Simulation summary

With RPBE on rescaled r2SCAN geometries, we obtain for a freestanding (111) thin film (t = 3.04 nm) of NZr in Fm$\bar{3}$m, No. 225 (23 atomic layers, both faces Zr-terminated, 300 K, current along [10-1]) (remark: not checked against measurements; functionals differ widely on its moments; another spin state competes) a Sharvin conductance per unit width of 24.2 G₀/nm, a ballistic conductance per unit cross-sectional area of 0.611 ×10¹⁵ S/m², a ballistic G/A as a fraction of the bulk value of 0.549, a σ/σ$_{bulk}$ (same constant τ) of 0.327 and a percentage of ballistic conductance from the spin channel that dominates transport of 50 %.

With PBEsol on rescaled r2SCAN geometries, we obtain for a free-standing 1.76 nm thick (100) film of TaN in Fm-3m (8 atomic layers, 300 K, current along [001]) (remark: not checked against measurements) a Sharvin conductance per unit width of 23.3 G₀/nm, a ballistic conductance per unit cross-sectional area of 1.03 ×10¹⁵ S/m², a ballistic G/A as a fraction of the bulk value of 0.688 and a σ/σ$_{bulk}$ (same constant τ) of 0.529.

With r2SCAN on rescaled PBEsol geometries, we obtain for a freestanding (111) thin film (t = 1.8 nm) of Ni in Fm$\bar{3}$m, No. 225 (9 atomic layers, 300 K, current along [10-1]) (remark: not checked against measurements) a Sharvin conductance per unit width of 35.2 G₀/nm, a ballistic conductance per unit cross-sectional area of 1.51 ×10¹⁵ S/m², a ballistic G/A as a fraction of the bulk value of 0.890, a σ/σ$_{bulk}$ (same constant τ) of 0.900 and a majority-spin fraction of the ballistic conductance of 37 %.

Calculations on a freestanding (10$\bar{1}$0) thin film (t = 1.27 nm) of Ti in P6$_{3}$/mmc, No. 194 (10 atomic layers, both faces Ti-terminated and cut 0.85 Å above the next layer, 300 K, current along [1-210]) with r2SCAN (remark: not checked against measurements; magnetic here, unlike the bulk, perhaps spuriously; functionals differ widely on its moments) yield a G$_{ball}$/W (ΔE$_{F}$ = -0.2 eV) of 10.2 G₀/nm, a G$_{ball}$/W (ΔE$_{F}$ = -0.1 eV) of 9.04 G₀/nm, a G$_{ball}$/W (ΔE$_{F}$ = +0.1 eV) of 10.2 G₀/nm and a G$_{ball}$/W (ΔE$_{F}$ = +0.2 eV) of 11.6 G₀/nm.

Calculations on a free-standing 0.76 nm thick (10-10) film of Ni2Al3 in P-3m1 (7 atomic layers, both faces Al-terminated, 300 K, current along [1-210]) with r2SCAN (remark: not checked against measurements) yield a G$_{ball}$/W (ΔE$_{F}$ = -0.2 eV) of 3.82 G₀/nm, a G$_{ball}$/W (ΔE$_{F}$ = -0.1 eV) of 3.80 G₀/nm, a G$_{ball}$/W (ΔE$_{F}$ = +0.1 eV) of 4.24 G₀/nm and a G$_{ball}$/W (ΔE$_{F}$ = +0.2 eV) of 4.94 G₀/nm.

With RPBE on rescaled r2SCAN geometries, we obtain for a free-standing 2.97 nm thick (112) film of Al3Ti in I4/mmm (D022 structure, 13 atomic layers, 300 K, current along [1-10]) (remark: not checked against measurements; functionals differ widely on its moments) a Sharvin conductance per unit width of 12.2 G₀/nm, a ballistic conductance per unit cross-sectional area of 0.315 ×10¹⁵ S/m², a ballistic G/A as a fraction of the bulk value of 0.659 and a σ/σ$_{bulk}$ (same constant τ) of 0.407.

Calculations on a freestanding (110) thin film (t = 0.83 nm) of OsSi in Pm$\bar{3}$m, No. 221 (4 atomic layers, 300 K, current along [1-10]) with PBEsol + non-self-consistent spin-orbit coupling on rescaled r2SCAN geometries (remark: not checked against measurements) yield a G$_{ball}$/W (ΔE$_{F}$ = -0.2 eV) of 5.97 G₀/nm, a G$_{ball}$/W (ΔE$_{F}$ = -0.1 eV) of 6.12 G₀/nm, a G$_{ball}$/W (ΔE$_{F}$ = +0.1 eV) of 5.24 G₀/nm and a G$_{ball}$/W (ΔE$_{F}$ = +0.2 eV) of 4.46 G₀/nm.

With r2SCAN, we obtain for a freestanding (112) thin film (t = 1.17 nm) of Al$_{3}$Hf in I4/mmm, No. 139 (D022 structure, 5 atomic layers, 300 K, current along [1-10]) (remark: not checked against measurements) a G$_{ball}$/W (ΔE$_{F}$ = -0.2 eV) of 5.14 G₀/nm, a G$_{ball}$/W (ΔE$_{F}$ = -0.1 eV) of 4.69 G₀/nm, a G$_{ball}$/W (ΔE$_{F}$ = +0.1 eV) of 5.65 G₀/nm and a G$_{ball}$/W (ΔE$_{F}$ = +0.2 eV) of 5.33 G₀/nm.

With r2SCAN, we obtain for a free-standing 0.66 nm thick (112) film of NbP in I41md (6 atomic layers, unlike faces with the top one Nb-terminated, with 3.4 O atoms/nm² adsorbed in an ordered layer on the top face, 300 K, current along [1-10]) (remark: not checked against measurements) a G$_{ball}$/W (ΔE$_{F}$ = -0.2 eV) of 1.56 G₀/nm, a G$_{ball}$/W (ΔE$_{F}$ = -0.1 eV) of 1.70 G₀/nm, a G$_{ball}$/W (ΔE$_{F}$ = +0.1 eV) of 1.90 G₀/nm and a G$_{ball}$/W (ΔE$_{F}$ = +0.2 eV) of 2.44 G₀/nm.

Calculations on a free-standing 1.05 nm thick (11-20) film of Pd2Al3 in P-3m1 (5 atomic layers, 300 K, current along [1-100]) with PBEsol on rescaled r2SCAN geometries (remark: not checked against measurements) yield a Sharvin conductance per unit width of 6.88 G₀/nm, a ballistic conductance per unit cross-sectional area of 0.507 ×10¹⁵ S/m², a ballistic G/A as a fraction of the bulk value of 0.889 and a σ/σ$_{bulk}$ (same constant τ) of 0.543.

With r2SCAN, we obtain for a freestanding (110) thin film (t = 0.63 nm) of Al$_{2}$Pt in Fm$\bar{3}$m, No. 225 (3 atomic layers, 300 K, current along [1-10]) (remark: not checked against measurements) a G$_{ball}$/W (ΔE$_{F}$ = -0.2 eV) of 5.31 G₀/nm, a G$_{ball}$/W (ΔE$_{F}$ = -0.1 eV) of 6.19 G₀/nm, a G$_{ball}$/W (ΔE$_{F}$ = +0.1 eV) of 5.24 G₀/nm and a G$_{ball}$/W (ΔE$_{F}$ = +0.2 eV) of 4.95 G₀/nm.

With PBEsol on rescaled r2SCAN geometries, we obtain for a freestanding (112) thin film (t = 1.43 nm) of Pt$_{2}$Si in I4/mmm, No. 139 (7 atomic layers, 300 K, current along [11-1]) (remark: not checked against measurements) a Sharvin conductance per unit width of 11.0 G₀/nm, a ballistic conductance per unit cross-sectional area of 0.598 ×10¹⁵ S/m², a ballistic G/A as a fraction of the bulk value of 0.736 and a σ/σ$_{bulk}$ (same constant τ) of 0.562.

Calculations on a free-standing 2.25 nm thick (010) film of TiSi2 in Cmcm (16 atomic layers, both faces Si-terminated and cut 1.99 Å above the next Ti layer, 300 K, current along [001]) with PBEsol on rescaled r2SCAN geometries (remark: not checked against measurements) yield a Sharvin conductance per unit width of 13.4 G₀/nm, a ballistic conductance per unit cross-sectional area of 0.464 ×10¹⁵ S/m², a ballistic G/A as a fraction of the bulk value of 1.21 and a σ/σ$_{bulk}$ (same constant τ) of 1.07.

With r2SCAN, we obtain for a freestanding (111) thin film (t = 1.19 nm) of Ag in Fm$\bar{3}$m, No. 225 (5 atomic layers, with 6.9 O atoms/nm² adsorbed in an ordered layer on the top face, 300 K, current along [1-21]) (remark: not checked against measurements; magnetic here, unlike the bulk, perhaps spuriously) a Sharvin conductance per unit width of 10.2 G₀/nm, a ballistic conductance per unit cross-sectional area of 0.665 ×10¹⁵ S/m², a ballistic G/A as a fraction of the bulk value of 0.766, a σ/σ$_{bulk}$ (same constant τ) of 0.540, a majority-spin fraction of the ballistic conductance of 55 % and a ballistic conductance normalised by that of the bare film for the same transport direction of 0.764.

With r2SCAN, we obtain for a freestanding (001) thin film (t = 1.34 nm) of AlCu$_{3}$ in Pmmn, No. 59 (with the a axis shorter than b, 12 atomic layers, both faces Al/Cu-terminated and cut 0.77 Å above the next Cu layer, 300 K, current along [010]) (remark: not checked against measurements) a Sharvin conductance per unit width of 13.2 G₀/nm, a ballistic conductance per unit cross-sectional area of 0.760 ×10¹⁵ S/m², a ballistic G/A as a fraction of the bulk value of 0.807 and a σ/σ$_{bulk}$ (same constant τ) of 0.721.

With PBEsol on rescaled r2SCAN geometries, we obtain for a free-standing 1.12 nm thick (111) film of RuAl in Pm-3m (13 atomic layers, both faces Al-terminated, with 6.5 O atoms/nm² adsorbed in an ordered layer on the top face, 300 K, current along [10-1]) (remark: not checked against measurements) a G$_{ball}$/W (ΔE$_{F}$ = -0.2 eV) of 12.1 G₀/nm, a G$_{ball}$/W (ΔE$_{F}$ = -0.1 eV) of 11.5 G₀/nm, a G$_{ball}$/W (ΔE$_{F}$ = +0.1 eV) of 10.0 G₀/nm and a G$_{ball}$/W (ΔE$_{F}$ = +0.2 eV) of 8.82 G₀/nm.

Calculations on a freestanding (001) thin film (t = 1.23 nm) of PdSi in Pnma, No. 62 (16 atomic layers, both faces Si-terminated and cut 0.73 Å above the next Pd layer, 300 K, current along [100]) with RPBE on rescaled r2SCAN geometries (remark: not checked against measurements) yield a Sharvin conductance per unit width of 6.03 G₀/nm, a ballistic conductance per unit cross-sectional area of 0.376 ×10¹⁵ S/m², a ballistic G/A as a fraction of the bulk value of 0.648 and a σ/σ$_{bulk}$ (same constant τ) of 0.389.

Calculations on a freestanding (111) thin film (t = 0.68 nm) of Pt in Fm$\bar{3}$m, No. 225 (3 atomic layers, with 7.5 O atoms/nm² adsorbed in an ordered layer on the top face, 300 K, current along [10-1]) with PBEsol (remark: not checked against measurements) yield a Sharvin conductance per unit width of 8.52 G₀/nm, a ballistic conductance per unit cross-sectional area of 0.973 ×10¹⁵ S/m², a ballistic G/A as a fraction of the bulk value of 0.455, a σ/σ$_{bulk}$ (same constant τ) of 0.274 and a ballistic conductance normalised by that of the bare film for the same transport direction of 0.509.

With PBEsol + non-self-consistent spin-orbit coupling on rescaled r2SCAN geometries, we obtain for a freestanding (0001) thin film (t = 1.25 nm) of Pd$_{2}$Si in P$\bar{6}$2m, No. 189 (7 atomic layers, both faces Pd/Si-terminated and cut 1.75 Å above the next Pd/Si layer, 300 K, current along [11-20]) (remark: not checked against measurements) a G$_{ball}$/W (ΔE$_{F}$ = -0.2 eV) of 4.73 G₀/nm, a G$_{ball}$/W (ΔE$_{F}$ = -0.1 eV) of 4.18 G₀/nm, a G$_{ball}$/W (ΔE$_{F}$ = +0.1 eV) of 4.54 G₀/nm and a G$_{ball}$/W (ΔE$_{F}$ = +0.2 eV) of 5.08 G₀/nm.

With PBEsol, we obtain for a free-standing 4 nm thick (111) film of Co in Fm-3m (20 atomic layers, 300 K, current along [1-21]) (remark: not checked against measurements; a lower magnetic state may have been missed) a Sharvin conductance per unit width of 65.6 G₀/nm, a ballistic conductance per unit cross-sectional area of 1.27 ×10¹⁵ S/m², a ballistic G/A as a fraction of the bulk value of 0.759, a σ/σ$_{bulk}$ (same constant τ) of 0.778 and a majority-spin fraction of the ballistic conductance of 38 %.

Calculations on a freestanding (110) thin film (t = 2.94 nm) of MoSi$_{2}$ in I4/mmm, No. 139 (13 atomic layers, with 5.6 N atoms/nm² adsorbed in an ordered layer on the top face, 300 K, current along [1-10]) with PBEsol on rescaled r2SCAN geometries (remark: not checked against measurements) yield a Sharvin conductance per unit width of 6.66 G₀/nm, a ballistic conductance per unit cross-sectional area of 0.176 ×10¹⁵ S/m², a ballistic G/A as a fraction of the bulk value of 1.44, a σ/σ$_{bulk}$ (same constant τ) of 0.903 and a ballistic conductance normalised by that of the bare film for the same transport direction of 0.720.